Computed values

[PBEsol+DMFT] Ni₄CuSe₈ in F4̄3m: largest lasting magnetic moment of any d shell in the paramagnetic regime = 0.106 μ_B, max. d-shell μ_inst = 1.095 μ_B, ratio of the quasiparticle effective mass to the band mass = 1.145
[PBEsol+DMFT] Co₃Fe in P6₃/mmc: largest lasting magnetic moment of any d shell in the paramagnetic regime = 1.538 μ_B, max. d-shell μ_inst = 2.269 μ_B, ratio of the quasiparticle effective mass to the band mass = 2.325
[PBEsol+DMFT] CoNb in Pm-3m: largest lasting magnetic moment of any d shell in the paramagnetic regime = 0.980 μ_B, max. d-shell μ_inst = 1.765 μ_B, ratio of the quasiparticle effective mass to the band mass = 2.696
[PBEsol+DMFT] Ti₂S in P6₃/mmc: largest lasting magnetic moment of any d shell in the paramagnetic regime = 0.131 μ_B, max. d-shell μ_inst = 1.615 μ_B, ratio of the quasiparticle effective mass to the band mass = 1.195
[PBEsol+DMFT] Mn₂CuIn in F4̄3m: largest lasting magnetic moment of any d shell in the paramagnetic regime = 3.390 μ_B, max. d-shell μ_inst = 3.568 μ_B
[PBEsol+DMFT] CoAgCu₅ in R3m: largest lasting magnetic moment of any d shell in the paramagnetic regime = 1.060 μ_B, max. d-shell μ_inst = 1.681 μ_B, ratio of the quasiparticle effective mass to the band mass = 2.549
[PBEsol+DMFT] FeCo₄Cu₃ in Pmmm, (100)-plane biaxial strain: +2%: largest lasting magnetic moment of any d shell in the paramagnetic regime = 2.231 μ_B, max. d-shell μ_inst = 2.575 μ_B
[PBEsol+DMFT] WCo₄Rh₄ in Cm: largest lasting magnetic moment of any d shell in the paramagnetic regime = 0.632 μ_B, max. d-shell μ_inst = 1.612 μ_B, ratio of the quasiparticle effective mass to the band mass = 1.700
[PBEsol+DMFT] Fe3Co2Ni7 in C2, -2% biaxial strain in the (001) plane: largest lasting magnetic moment of any d shell in the paramagnetic regime = 2.358 μ_B, max. d-shell μ_inst = 2.647 μ_B
[PBEsol+DMFT] Sr3Ta2TiO9 in P-3m1, -2.4% uniaxial strain along [11-20]: largest lasting magnetic moment of any d shell in the paramagnetic regime = 0.248 μ_B, max. d-shell μ_inst = 1.341 μ_B, ratio of the quasiparticle effective mass to the band mass = 1.212
[PBEsol+DMFT] CaVI₄ in P2/m: largest lasting magnetic moment of any d shell in the paramagnetic regime = 3.019 μ_B, max. d-shell μ_inst = 3.102 μ_B
[PBEsol+DMFT] PdNi₆Si₄ in P3m1: largest lasting magnetic moment of any d shell in the paramagnetic regime = 0.115 μ_B, max. d-shell μ_inst = 1.004 μ_B, ratio of the quasiparticle effective mass to the band mass = 1.297
[PBEsol+DMFT] TiNi₂Pt in P4/mmm, (001)-plane biaxial strain: +3%: largest lasting magnetic moment of any d shell in the paramagnetic regime = 0.100 μ_B, max. d-shell μ_inst = 1.593 μ_B, ratio of the quasiparticle effective mass to the band mass = 1.244
[PBEsol+DMFT] Pd₆Co in C2/m: largest lasting magnetic moment of any d shell in the paramagnetic regime = 1.938 μ_B, max. d-shell μ_inst = 2.029 μ_B
[PBEsol+DMFT] LaCoGe₃ in I4mm, (001)-plane biaxial strain: +2%: largest lasting magnetic moment of any d shell in the paramagnetic regime = 0.093 μ_B, max. d-shell μ_inst = 1.381 μ_B, ratio of the quasiparticle effective mass to the band mass = 1.150
[PBEsol+DMFT] CrO₃ (chromium(VI) oxide) in Pm3̄m (remark: not the ground state): largest lasting magnetic moment of any d shell in the paramagnetic regime = 2.759 μ_B, max. d-shell μ_inst = 3.167 μ_B